Simulation summary

According to ωB97X-D3(BJ), gaseous CuS⁺ (triplet, cation of: copper monosulfide) has a Cu–S interatomic distance of 2.144 Å.